transition-state theory on optB88-vdW//r2SCAN+rVV10 predicts that the reaction RuO4 → RuO3* + O* at a full inhibitor layer of methanethiol (bound by MeSH → CH3S* + ½ H2; 6.3 per nm²), less one molecule per cell, on bare (0001) face of ruthenium (cell footprint 1.57 nm², gas pressure set to 10 Pa) (remark: not checked against measurements; from a constrained structure, not a true saddle; its electronic state is in doubt; the inhibitors move aside, over an unknown barrier; with estimated vibrations) has a log10 of the net turnover frequency in s⁻¹ at 150 °C, neglecting competing reactions of 4.3, a log10 of the net turnover frequency in s⁻¹ at 250 °C, neglecting competing reactions of 4.3 and a log10 of the net turnover frequency in s⁻¹ at 350 °C, neglecting competing reactions of 4.2.
optB88-vdW//rev-vdW-DF2 predicts that Rh(acac)(cod) adsorbed on Rh(111) precovered with 10.2 Si per nm² (1.57 nm² cell, acac: acetylacetonate, cod: 1,5-cyclooctadiene) (remark: the same calculation in rev-vdW-DF2 missed its lab check on clean surfaces; a bond is so stretched that an adsorbate may be little more than its pieces; an adsorbed state may be short-lived) has a binding energy to the surface (negative if bound) of -3.80 eV.
r2SCAN gives O at an interstitial site in amorphous In-Zn oxide (In:Zn = 5:1 at. ratio) (charge 0, as a peroxide ion, with O bonded to In at 2.11 Å, In at 2.27 Å, and O bonded to Zn at 2.15 Å, In at 2.23 Å, In at 2.23 Å) (remark: a learned potential made the glass) an O–O bond distance of 1.464 angstrom, a largest harmonic vibrational wavenumber with only the defect atoms free to move of 898 1/cm and a mean q_Bader of that O of -0.71 e.
r2SCAN gives a freestanding (111) thin film (t = 0.41 nm) of nickel monoaluminide (NiAl) (space group Pm-3m, no. 221) (5-atomic-layer slab, Al termination on both surfaces, 300 K, current ∥ [10-1], atomic-sphere projection) a proportion of the total ballistic conductance G_bal in atomic plane 1 from the top (a plane of aluminum) of 7.4 %, a proportion of the total ballistic conductance G_bal in atomic plane 2 from the top (a plane of nickel) of 40.0 % and a proportion of the total ballistic conductance G_bal in atomic plane 3 from the top (a plane of aluminum) of 5.1 %.
r2SCAN ΔSCF on HSE06 geometries predicts that an N atom (bonded to 1 H at 1.03 Å and 3 Si at 1.81 to 2.06 Å; 4.8 Å from the defect's centre; 3.2 Å into the amorphous Si3N4 from the interface) at an N vacancy (charge +1; 5.8 Å into the amorphous Si3N4 from the interface) in a stack of SiO2 film on Si3N4 (remark: atoms' shifts narrowly missed their lab check; one small model of the interface; atoms move off their sites) has a change in the same atom's N 1s binding energy on introducing the defect of 2.09 eV.
optB86b-vdW on r2SCAN geometries gives vacancy-assisted Rh migration in molybdenum (Mo) (space group Im-3m, no. 229) (on the Mo sublattice, in a pair with one Mo vacancy) (remark: the same calculation in r2SCAN missed its lab check on differences between solutes) an Ea for diffusion, equilibrium cv of 3.56 eV and a Q at fixed vacancy concentration of 0.66 eV.
r2SCAN predicts that an O atom (bonded to 3 In and 1 Zn; 3.16 Å from the defect) at interstitial H (charge -1; as a hydroxyl; nearest metals In at 2.6 Å, Zn at 2.6 Å, In at 2.7 Å, Zn at 2.7 Å and In at 2.8 Å) in amorphous InGaZnO_x (In/Ga/Zn molar ratio 5/1/6) (remark: such values missed their lab check; a learned potential made the glass; the structure isn't a minimum in HSE06; it may ionize in a larger cell; metals trap two of the electrons, and in HSE06 such forms are almost never as stable as charge +1; the sign means little, as η is near 1) has an oxygen-17 quadrupolar coupling C_Q of -1.71 MHz and an EFG asymmetry parameter η of 0.96.
r2SCAN gives an O atom (bonded to 1 In and 2 Ga at 1.90 to 2.07 Å) in amorphous indium gallium oxide with an atomic In:Ga ratio of 1:1 (undefected host, quenched structure no. 1) (remark: such values missed their lab check; a learned potential made the glass) an oxygen-17 quadrupolar coupling C_Q of 5.80 MHz and an EFG asymmetry parameter η of 0.27.